{"formula": "monoclinic (P21/c) Hf0.5Zr0.5O2 with Y on 6.25% of the cation sites and Cl on 3.12% of the anion sites", "case": "stress-free, one quasi-random Hf15Zr15Y2O62Cl2 cell", "xc": "r²SCAN+rVV10", "average Born effective charge of Y [e]": 3.96, "average Born effective charge of Hf [e]": 5.16, "average Born effective charge of Zr [e]": 5.23, "average Born effective charge of O [e]": -2.60, "average Born effective charge of Cl [e]": -1.20}
{"formula": "Y-doped tetragonal HfO2 (P42/nmc, 6.25% cation substitution, 1.56% of O sites vacant for charge compensation) with dopants sequentially filling adjacent cation planes perpendicular to the b axis of the polar phase", "case": "Hf30Y2O63 cell at its equilibrium lattice parameters", "xc": "r²SCAN+rVV10", "remark": "the tetragonal cell is distorted, and is tetragonal only on average; the cell is held, and may deform if free", "average Born effective charge of Y [e]": 3.96, "average Born effective charge of Hf [e]": 5.21, "average Born effective charge of O [e]": -2.61}